Formula; Symmetry; Functional; Remark; Result
PbSi2O6; P-31m; HSE; -; calculated band gap 2.7 eV
Ho2(SeO3)3; P6_3/m; HSE; 4f levels left out; calculated minimum direct band gap 6.33 eV
AgTaTeO6; P312; r²SCAN; -; "modulus of rigidity 24 GPa; Young's modulus 66 GPa"
AlNbMoO6(110) surface; Cmmm; r2SCAN+rVV10; may be polar; surface energy γ 1.4 J m-2